DFT results

Hacac on Mo(111), Hacac: acetylacetone (enol) by rev-vdW-DF2 -> shortest C–Mo bond length between adsorbate and surface 2.15 Å, shortest O–Mo bond length between adsorbate and surface 2.02 Å, longest C-C bond length in the adsorbate 1.52 Å, longest C-O bond length in the adsorbate 1.48 Å